Calculated properties

With a learned potential, on a structure that it relaxed and DFT didn't, we obtain for WMo6Re2C9 in P-62m (partner: W(110), face: (0 0 1)) a ML force field W_adh for the interface with W(110) (MLFF-optimised structure, not re-optimised by DFT) of 8.55 J/m² and a wetting ratio with the tungsten (110) surface predicted by a machine-learning force field on a geometry optimised by that force field and not by DFT of 1.08.